Within PBEsol ΔSCF on r2SCAN+rVV10 geometries, a surface Si atom (bonded to Cl and 2 Si, and to O of the adsorbate; 1.9 Å below the adsorbate-free surface's top heavy atom) beside reacted SO2 (inserted into a surface Si-Si bond) on chlorine-passivated Si(100)-2×1 surface with a single Cl on every dimer atom (coverage = 0.85/nm2) (remark: its lab check passed, but had no case like this; other products may be lower) is found to have a Si 2p3/2 core ionization energy (relative to the vacuum level of the surface with no adsorbate, calibrated using one experimental peak) of 106.48 eV and a Si 2p3/2 chemical shift referenced to the substrate's own Si 2p3/2 line of 1.47 eV.